At the r²SCAN level, a Ga atom (neighbours O at 1.84, 1.87 and 1.92 Å; H at 1.60 Å; nearest metal Ga at 3.07 Å; 1.6 Å from the defect) at interstitial H (charge -1; as H on metal; nearest metals Ga at 1.6 Å, Zn at 2.1 Å, Ga at 3.2 Å, Zn at 3.4 Å and In at 3.7 Å) in InGaZnO₄ in a low-density amorphous state at 4.75 g/cm³ (remark: such values missed their lab check; a learned potential made the glass; usually not the lowest form at this charge) shows a NQCC C_Q for Ga-71 of 14.6 MHz and a quadrupole asymmetry parameter η of 0.77.

According to LAK on r2SCAN geometries, a Ga atom (neighbours O at 1.85, 1.85 and 1.91 Å; H at 1.55 Å; nearest metal Ga at 2.73 Å; 1.55 Å from the defect) at interstitial H (charge -1; as H on metal; nearest metals Ga at 1.5 Å, Ga at 2.0 Å, Ga at 3.2 Å, Zn at 3.3 Å and Ga at 3.6 Å) in amorphous GaZnO_x (Ga/Zn = 5/1) (remark: such values missed their lab check; a learned potential made the glass; usually not the lowest form at this charge; includes a lasting rearrangement of the glass; the sign means little, as η is near 1) has a NQCC C_Q for Ga-71 of -24.9 MHz and a quadrupole asymmetry parameter η of 0.96.

According to r²SCAN, a Ga atom (bonded to 4 O at 1.81 to 1.86 Å) in Ga₂O₃ in the amorphous state (melt-quench model no. 3, without defects) (remark: such values missed their lab check; a learned potential made the glass; the sign means little, as η is near 1) has a NQCC C_Q for Ga-71 of 17.3 MHz and a quadrupole asymmetry parameter η of 0.94.

At the r²SCAN level, a Ga atom (bonded to 4 O at 1.82 to 1.86 Å) in a-InGaZnO (In:Ga:Zn = 1:1:4) (melt-quench model no. 1, without defects) (remark: such values missed their lab check; a learned potential made the glass) shows a NQCC C_Q for Ga-71 of -12.0 MHz and a quadrupole asymmetry parameter η of 0.33.